* a shorted capacitor of polar (Pca21) Hf0.5Zr0.5O2 (111) between Ir(111) electrodes, 6 cation planes thick, ordered alloy, fcc Ir strained to fit the film, abrupt single-domain model, polarization counted from cubic fluorite, with 1/2 H added for each outermost cation at its top interface, polarized away from the top interface, at the interface that the polarization points away from: r²SCAN+rVV10 (remark: not checked against measurements) Hf(film)–Ir(electrode) contacts per unit interface area 15.5 per nm², d_min(Hf_film–Ir_electrode) 3.10 angstrom, average Hf–Ir contact length (Hf in the film, Ir in the electrode) 3.53 angstrom, Zr(film)–Ir(electrode) contacts per unit interface area 8.8 per nm², d_min(Zr_film–Ir_electrode) 3.26 angstrom, average Zr–Ir contact length (Zr in the film, Ir in the electrode) 3.45 angstrom